Simulation summary

Compound	System	Method	Remark	Result
shorted capacitor of wurtzite Al0.67Sc0.33N (0001) on Pt(111) and under Hf-ended HfN(111)	8 cation planes thick, ordered alloy with zigzag chains of the rarer cation, fcc Pt and rock-salt HfN strained to fit the film, abrupt single-domain model, polarized away from the top interface	spin-polarized r2SCAN+rVV10 on geometries relaxed without spin	the same calculation in HSE06 missed its lab check	electron barrier (interface that the polarization points away from) 0.90 eV; electron barrier (interface that the polarization points toward) 2.26 eV; hole barrier (interface that the polarization points away from) 2.51 eV; hole barrier (interface that the polarization points toward) 1.14 eV
CoAl(001)/PbTiO3(001)/CoAl(001) capacitor (P4mm film, Co-terminated electrodes) under short-circuit boundary conditions	16 cation planes thick, TiO2 bottom and PbO top terminations, CoAl electrodes in the CsCl structure coherently strained to the film, atomically sharp monodomain model, upward polarization (toward the top interface)	PBEsol on r2SCAN+rVV10 geometries	the same calculation in HSE06 missed its lab check; carriers spilled into the film in r2SCAN+rVV10, so barriers and fields reflect a pinned band edge, not the interface	electron barrier (interface that the polarization points away from) 0.67 eV; electron barrier (interface that the polarization points toward) -0.20 eV; hole barrier (interface that the polarization points away from) 0.98 eV; hole barrier (interface that the polarization points toward) 1.85 eV
a shorted capacitor of polar (Pca21) Hf0.5Zr0.5O2 (111) between Ir(111) electrodes	10 cation planes thick, ordered alloy, fcc Ir strained to fit the film, abrupt single-domain model, polarization counted from cubic fluorite	r2SCAN+rVV10	the same calculation in HSE06 missed its lab check	electron barrier (interface that the polarization points away from) 2.16 eV; electron barrier (interface that the polarization points toward) 2.31 eV; hole barrier (interface that the polarization points away from) 2.42 eV; hole barrier (interface that the polarization points toward) 2.28 eV
a shorted capacitor of wurtzite Al0.67Sc0.33N (0001) between Pt(111) electrodes	8 cation planes thick, ordered alloy with zigzag chains of the rarer cation, fcc Pt strained to fit the film, single domain, with In in place of all the outermost cations at its top interface, polarized away from the top interface	spin-polarized r2SCAN+rVV10 on geometries relaxed without spin	the same calculation in HSE06 missed its lab check; an interface reacted	electron barrier (interface that the polarization points away from) 2.52 eV; electron barrier (interface that the polarization points toward) 2.05 eV; hole barrier (interface that the polarization points away from) 0.65 eV; hole barrier (interface that the polarization points toward) 1.12 eV
Ni(111)/wz-Al0.67Sc0.33N(0001)/Ni(111) heterostructure under short-circuit conditions	8 cation monolayers, chemically ordered with zigzag rows of the minor cation, single-domain state, abrupt contacts to fcc Ni strained onto the film	HSE06 band edges on the r2SCAN+rVV10 line-up	this method missed its lab check	electron barrier (interface that the polarization points away from) 1.91 eV; electron barrier (interface that the polarization points toward) 1.98 eV; hole barrier (interface that the polarization points away from) 2.29 eV; hole barrier (interface that the polarization points toward) 2.23 eV
Nb(111)/wz-Al0.67Sc0.33N(0001)/Nb(111) heterostructure under short-circuit conditions	t = 8 cation layers, ordered zigzag chains of minority cations, bcc Nb strained to film, monodomain, abrupt interfaces	PBEsol on r2SCAN+rVV10 geometries	the same calculation in HSE06 missed its lab check; the electrode is strained by up to 5.3%	electron barrier (interface that the polarization points away from) 0.87 eV; electron barrier (interface that the polarization points toward) 0.66 eV; hole barrier (interface that the polarization points away from) 1.92 eV; hole barrier (interface that the polarization points toward) 2.14 eV
a shorted capacitor of monoclinic (P21/c) ZrO2 (001) between Pt(110) electrodes	8 cation planes thick, clamped to the polar phase's lattice, twofold axis a along the polar phase's long axis, fcc Pt strained to fit the film, abrupt single-domain model	TASK on r2SCAN+rVV10 geometries	the same calculation in HSE06 missed its lab check; the electrode is strained by up to 5.3%; an electrode reconstructed	electron barrier (mean of both interfaces) 2.16 eV; hole barrier (mean of both interfaces) 2.80 eV
metal-ferroelectric-metal stack of (001)-oriented P4mm PbZr0.5Ti0.5O3 and V(001) electrodes at zero bias	16 cation planes thick, ending in (Zr,Ti)O2 below and PbO above, ordered alloy, bcc V strained to fit the film, single domain, polarized toward the top interface	r2SCAN+rVV10	the same calculation in HSE06 missed its lab check; the electrode is strained by up to 5.3%; a band edge is near the Fermi level in r2SCAN+rVV10, so carriers may spill into the film	electron barrier (interface that the polarization points away from) 0.17 eV; electron barrier (interface that the polarization points toward) 0.65 eV; hole barrier (interface that the polarization points away from) 2.63 eV; hole barrier (interface that the polarization points toward) 2.15 eV
(001)-oriented polar orthorhombic Hf0.5Zr0.5O2 (space group Pca2_1) between short-circuited oxygen-terminated RuO2(100) electrodes	8 cation planes thick, ordered alloy, rutile RuO2 strained to fit the film, abrupt single-domain model, polarization counted from cubic fluorite, with 1/2 O added for each outermost cation at its top interface, polarized away from the top interface	HSE06 band edges on the r2SCAN+rVV10 line-up	this method missed its lab check; sensitive to spin; the film became distorted at an interface	electron barrier (interface that the polarization points away from) 4.55 eV; electron barrier (interface that the polarization points toward) 2.66 eV; hole barrier (interface that the polarization points away from) 1.23 eV; hole barrier (interface that the polarization points toward) 3.12 eV
shorted parallel-plate capacitor made of (0001)-oriented WZ Al0.75Y0.25N and (111)-oriented, zirconium-terminated ZrN electrodes	t_FE = 8 cation layers, ordered alloy (minority-cation zigzag chains), B1-ZrN strained to match the FE, single domain, abrupt electrode/FE interfaces	RPBE on r2SCAN+rVV10 geometries	the same calculation in HSE06 missed its lab check; carriers spilled into the film in r2SCAN+rVV10, so barriers and fields reflect a pinned band edge, not the interface	electron barrier (interface that the polarization points away from) -0.52 eV; electron barrier (interface that the polarization points toward) 1.08 eV; hole barrier (interface that the polarization points away from) 3.36 eV; hole barrier (interface that the polarization points toward) 1.76 eV
NiAl(001)/PbZr0.5Ti0.5O3(001)/NiAl(001) capacitor (P4mm film, Ni-terminated electrodes) under short-circuit boundary conditions	16 cation planes thick, ending in (Zr,Ti)O2 below and PbO above, ordered alloy, CsCl-type NiAl strained to fit the film, abrupt single-domain model, polarized away from the top interface	PBEsol with a finer k-mesh on r2SCAN+rVV10 geometries	the same calculation in HSE06 missed its lab check; carriers spilled into the film in r2SCAN+rVV10, so barriers and fields reflect a pinned band edge, not the interface	electron barrier (interface that the polarization points away from) 1.42 eV; electron barrier (interface that the polarization points toward) -0.16 eV; hole barrier (interface that the polarization points away from) 1.00 eV; hole barrier (interface that the polarization points toward) 2.58 eV
a shorted capacitor of polar (Pca21) Hf0.5Zr0.5O2 (001) between RuAl(110) electrodes	8 cation planes thick, ordered alloy, CsCl-type RuAl strained to fit the film, abrupt single-domain model, polarization counted from cubic fluorite, with 1/2 N added for each outermost cation at its top interface, polarized away from the top interface	PBEsol on r2SCAN+rVV10 geometries	the same calculation in HSE06 missed its lab check	electron barrier (interface that the polarization points away from) 1.51 eV; electron barrier (interface that the polarization points toward) 1.45 eV; hole barrier (interface that the polarization points away from) 2.54 eV; hole barrier (interface that the polarization points toward) 2.61 eV
a shorted capacitor of wurtzite Al0.86B0.14N (0001) between N-ended WN(0001) electrodes	8 cation planes thick, ordered alloy with zigzag chains of the rarer cation, NiAs-type WN strained to fit the film, abrupt single-domain model	LDA on r2SCAN+rVV10 geometries	the same calculation in HSE06 missed its lab check; the electrode is strained by up to 5.5%; an electrode reconstructed	electron barrier (interface that the polarization points away from) 3.77 eV; electron barrier (interface that the polarization points toward) 4.21 eV; hole barrier (interface that the polarization points away from) 0.80 eV; hole barrier (interface that the polarization points toward) 0.35 eV
MFM capacitor at V = 0 (film: Pca21 ZrO2 (111), both electrodes: Ru (0001))	6 cation planes thick, hcp Ru strained to fit the film, abrupt single-domain model, polarization counted from cubic fluorite, with 1/2 O added for each outermost cation at its top interface, polarized away from the top interface	TASK on r2SCAN+rVV10 geometries	the same calculation in HSE06 missed its lab check	electron barrier (interface that the polarization points away from) 2.52 eV; electron barrier (interface that the polarization points toward) 2.25 eV; hole barrier (interface that the polarization points away from) 2.56 eV; hole barrier (interface that the polarization points toward) 2.83 eV
a shorted capacitor of wurtzite Ga0.67Sc0.33N (0001) between Al-ended IrAl(001) electrodes	8 cation planes thick, ordered alloy with zigzag chains of the rarer cation, CsCl-type IrAl strained to fit the film, abrupt single-domain model	RPBE on r2SCAN+rVV10 geometries	the same calculation in HSE06 missed its lab check	electron barrier (interface that the polarization points away from) 0.56 eV; electron barrier (interface that the polarization points toward) 1.72 eV; hole barrier (interface that the polarization points away from) 2.64 eV; hole barrier (interface that the polarization points toward) 1.48 eV
shorted parallel-plate capacitor made of (0001)-oriented WZ Ga0.67Sc0.33N and (111)-oriented, vanadium-terminated VN electrodes	single-domain film of 8 cation layers, zigzag-chain ordering of the minority cation, NaCl-type VN coherently strained to the film	LDA on r2SCAN+rVV10 geometries	the same calculation in HSE06 missed its lab check; an interface reacted; rough, as the potential in the film isn't linear	electron barrier (interface that the polarization points away from) 0.98 eV; electron barrier (interface that the polarization points toward) 1.01 eV; hole barrier (interface that the polarization points away from) 2.05 eV; hole barrier (interface that the polarization points toward) 2.03 eV
MFM capacitor at V = 0 (film: Pca21 Hf0.5Zr0.5O2 (001), both electrodes: Mo (110))	8 cation planes, ordered alloy film, bcc Mo strained in-plane to the film, monodomain with abrupt interfaces, P from cubic fluorite, top electrode's first atomic layer swapped entirely for W, down-polarized (away from the top interface)	PBEsol on r2SCAN+rVV10 geometries	the same calculation in HSE06 missed its lab check	electron barrier (interface that the polarization points away from) 1.28 eV; electron barrier (interface that the polarization points toward) 1.36 eV; hole barrier (interface that the polarization points away from) 2.76 eV; hole barrier (interface that the polarization points toward) 2.68 eV
(001)-oriented polar orthorhombic Hf0.5Zr0.5O2 (space group Pca2_1) between short-circuited titanium-terminated TiN(111) electrodes	8 cation planes across the film, ordered alloy, misfit taken up by straining the rock-salt TiN, abrupt single-domain approximation, P measured from cubic fluorite, 1/2 F inserted per terminal cation at the top interface, downward polarization	PBEsol on r2SCAN+rVV10 geometries	the same calculation in HSE06 missed its lab check	electron barrier (interface that the polarization points away from) 0.56 eV; electron barrier (interface that the polarization points toward) 0.32 eV
(001)-oriented o-HfO2 (Pca2_1) between two shorted LaNiO3(001) electrodes terminated by NiO2 planes	8 cation planes, Pm-3m perovskite LaNiO3 strained to fit the film, abrupt monodomain, fluorite (cubic) polarization reference	PBEsol on r2SCAN+rVV10 geometries	the same calculation in HSE06 missed its lab check; the electrode is strained by up to 6.6%; an electrode reconstructed; sensitive to spin; a band edge is near the Fermi level in r2SCAN+rVV10, so carriers may spill into the film	electron barrier (interface that the polarization points away from) 4.21 eV; electron barrier (interface that the polarization points toward) 4.19 eV; hole barrier (interface that the polarization points away from) 0.15 eV; hole barrier (interface that the polarization points toward) 0.18 eV